Simulation summary

Within RPBE ΔSCF on r²SCAN+rVV10 geometries, a surface Ru atom (bonded to 6 Al and 4 Ru, and to N of the adsorbate; 0.1 Å above the adsorbate-free surface's top heavy atom; one of 2 alike) beside intact adsorbed N2H4 on clean RuAl(110) slab (coverage 1.00 per nm²) (remark: its lab check passed, but had no case like this) is found to have a ruthenium 3d5/2 core-electron binding energy shift (ΔCEBE) from the same level in the substrate of 0.19 eV.